Simulation summary

With DFT (r2SCAN), we obtain for vacancy-mediated migration of bismuth in CuAl2 (I4/mcm, No. 140) (substitutional on the Al site, paired with V_Al) a magnetic moment of Bi (at the transition state) of 0 μB, a relaxation volume (at the transition state) of 15.5 Å³, a shortest Bi-Cu distance (at the transition state) of 2.71 Å and a shortest Bi-Al distance (at the transition state) of 2.82 Å.